First-principles data

5-layer stack of BN in Ab Bc Cb Ac Cb stacking, atomic planes listed from the bottom, A/B/C for anions and a/b/c for cations by rev-vdW-DF2 (remark: not checked against measurements) -> vertical distance between the adjacent surface atomic planes of layers 1 and 2, counted from the bottom 3.273 angstrom, vertical distance between the adjacent surface atomic planes of layers 2 and 3, counted from the bottom 3.279 angstrom, vertical distance between the adjacent surface atomic planes of layers 3 and 4, counted from the bottom 3.259 angstrom, vertical distance between the adjacent surface atomic planes of layers 4 and 5, counted from the bottom 3.269 angstrom
a stack of MoSe2, WSe2 and MoSe2 (bottom to top) in AbA BcB CaC stacking, sites lettered from the bottom, anions in capitals, strained to a common lattice by r²SCAN+rVV10 (remark: not checked against measurements) -> vertical distance between the adjacent surface atomic planes of layers 1 and 2, counted from the bottom 3.269 angstrom, vertical distance between the adjacent surface atomic planes of layers 2 and 3, counted from the bottom 3.264 angstrom